DFT results

Bi₃Mg₈Pt₂ (Cmmm); PET-OMat-S (machine-learned potential); atomic volume: 24 Å³/atom